Computed values

Calculations on CrOF in Pmmn (transition: Néel) with HSE06 fit to orders, Monte Carlo yield a Néel temperature TN from a fit to HSE06 energies of magnetic orderings of 67 K. With HSE06 fit to orders, Monte Carlo, we obtain for vanadium(IV) oxyfluoride in Cc (transition: Néel) a Néel temperature TN from a fit to HSE06 energies of magnetic orderings of 15 K. Calculations on KNa2FeO3 in Pnma (transition: Néel) with HSE06 fit to orders, Monte Carlo yield a Néel temperature TN from a fit to HSE06 energies of magnetic orderings of 70 K. Calculations on Y2Cu2O5 in Pna2_1 (transition: Néel) with HSE06 fit to orders, Monte Carlo yield a Néel temperature TN from a fit to HSE06 energies of magnetic orderings of 16 K. With HSE06 fit to orders, Monte Carlo, we obtain for NdCu3Fe4O12 in Im-3 (transition: Néel) a Néel temperature TN from a fit to HSE06 energies of magnetic orderings of 459 K. Calculations on rhombohedral bismuth iron oxide (transition: Néel) with HSE06 fit to orders, Monte Carlo yield a Néel temperature TN from a fit to HSE06 energies of magnetic orderings of 501 K. Experimentally, it has a Néel temperature of 367 °C (rhombohedral perovskite, approximate). Calculations on nickelous oxide in Fm-3m (transition: Néel) with HSE06 fit to orders, Monte Carlo yield a Néel temperature TN from a fit to HSE06 energies of magnetic orderings of 317 K. Experiment gives it a Néel temperature of 523 K (bulk). With HSE06 fit to orders, Monte Carlo, we obtain for wolframite nickel tungsten oxide (transition: Néel) a Néel temperature TN from a fit to HSE06 energies of magnetic orderings of 31 K. When it is measured, the Néel temperature is 67 K (wolframite). Calculations on angelellite (Fe4O3(AsO4)2) with HSE06 fit to orders, Monte Carlo (remark: classical, and 99 K with the quantum factor) yield a Néel temperature TN from a fit to HSE06 energies of magnetic orderings of 71 K. With HSE06 fit to orders, Monte Carlo, we obtain for ferric antimonate in I4_1md (transition: Néel) a Néel temperature TN from a fit to HSE06 energies of magnetic orderings of 174 K. With HSE06 fit to orders, Monte Carlo, we obtain for orthorhombic La2CoO4 in Cmce (transition: Néel) a Néel temperature TN from a fit to HSE06 energies of magnetic orderings of 109 K. As measured, it has a Néel temperature of 274.7 K (single crystal, neutron diffraction).